DFT results

Al<sub>4</sub>Ga<sub>2</sub>Zn<sub>3</sub>Se<sub>12</sub> [C2] | r2SCAN+rVV10 | magnetization M 0.00 μB per atom
NaCr₄Ru(CO)₂₀(C₂HNF₂)₃(CN)F₂ [P1, No. 1] | r2SCAN+rVV10 | shear modulus 5 GPa | tensile modulus 14 GPa
ordered Os<sub>2</sub>Ge<sub>0.5</sub>Si<sub>2.5</sub>(102) [P2<sub>1</sub>2<sub>1</sub>2] | r²SCAN | surface formation energy 1.98 J/m²
Sc<sub>5</sub>PtBi<sub>5</sub>PbSr<sub>12</sub>O<sub>36</sub>(110) [P1] | r²SCAN (remark: may be polar) | surface formation energy 1.25 J/m²